First-principles data

tetragonal SnZn₃Rh₄ in I4/mmm
functional: PET-MAD-S 1.6 (machine-learned potential)
volume: 14.1 Å^3/atom

In4Sn4BiSb3 in P3m1
functional: r2SCAN
cell parameter a: 8.672 angstrom
unit cell dimension c: 5.490 angstrom
D_calc: 7.006 g/cm^3
average nearest-neighbor distance: 3.034 angstrom